DFT results

| Crystal | Symmetry | Functional | Volumetric mass density [g cm⁻³] | Energy above the convex hull of competing phases [meV per atom] | Cohesive energy of the solid [eV/atom] |
|---|---|---|---|---|---|
| K4Ba10CuNb15O50 | P2/m, No. 10 | r²SCAN | 5.15 | 27 | 6.33 |
| Cd4PtO6 (cadmium platinum oxide) | R-3c, No. 167 | r²SCAN | 8.39 | 133 | 3.45 |